DFT results

interstitial H near the interfaces of the HfO₂/SiO₂/Si(110) structure, 0.1 Å into the Si from interface 1, the upper (110) face of Si against SiO2, bonded to 1 O at charge +1, bonded to 1 Si at charge -1 / HSE06 (remark: one site in one model; a metastable level; its rebonding leaves an atom further out short of a bond; this method missed its lab check; includes rebonding) / unrelaxed charge transition level (-1 → 0, initial-state geometry) with respect to the valence band top of Si 0.56 eV / relaxation energy after the vertical transition from charge -1 to 0 0.36 eV / total mass-weighted displacement, 0/-1 3.1 amu^½ Å